Calculated properties

According to MS2, In₂AlPAs₂ (space group No. 8) has a direction-averaged hole mass m_h (harmonic mean) of 0.155 mₑ.